Computed values

K2SnAs2 in Ibam was studied in HSE06 hybrid DFT, where its calculated lowest direct bandgap equals 1.87 eV.

Within HSE06 hybrid DFT, gold(III) phosphate in C2/c, #15 is found to have a calculated lowest direct bandgap of 3.67 eV.

copper(I) sulfate in Fddd, #70 was studied in HSE06 hybrid DFT, where its calculated lowest direct bandgap equals 3.07 eV.

Within HSE06 hybrid DFT, LiGeBr3 in R3c, #161 is found to have a calculated lowest direct bandgap of 3.55 eV.

Within HSE06 hybrid DFT, RbTlBr2 in P4/mmm is found to have a calculated lowest direct bandgap of 3.47 eV.

Within HSE06 hybrid DFT, Zn2P2Se6 in C2/m is found to have a calculated lowest direct bandgap of 2.40 eV.

Within HSE06 hybrid DFT, tin(II) oxalate in C2/c, #15 is found to have a calculated lowest direct bandgap of 3.84 eV.

TlBa2CuO4 in P4/mmm, #123 was studied in HSE06 hybrid DFT, where its calculated lowest direct bandgap equals 1.41 eV and its calculated fundamental gap including spin–orbit effects equals 0.38 eV.

Pb2GaNbO6 in Amm2 (no spin) was studied in r2SCAN meta-GGA, where its calculated lowest direct bandgap equals 2.55 eV.

PbLaO2Cl in I4mm, #107 was studied in HSE06 hybrid DFT, where its calculated lowest direct bandgap equals 4.38 eV.

BaLu2S4 in P2/m, #10 was studied in HSE06 hybrid DFT, where its calculated lowest direct bandgap equals 2.33 eV.

Within HSE06 hybrid DFT, gallium germanium telluride in R-3m, #166 is found to have a calculated lowest direct bandgap of 0.89 eV.

Within HSE06 hybrid DFT, Ti3Se2S4 in C2/m, #12 is found to have a calculated lowest direct bandgap of 0.94 eV.

SrCa(TeO3)2 in P21/m, #11 was studied in r2SCAN meta-GGA, where its calculated lowest direct bandgap equals 3.96 eV.

CaCuSb in P63/mmc, #194 was studied in HSE06 hybrid DFT, where its calculated lowest direct bandgap equals 1.30 eV, its D_calc equals 5.28 g cm⁻³ and its E_compound − E_competing phases equals -122 meV/atom.

SrHgO2 in R-3m, #166 was studied in HSE06 hybrid DFT, where its calculated lowest direct bandgap equals 4.23 eV.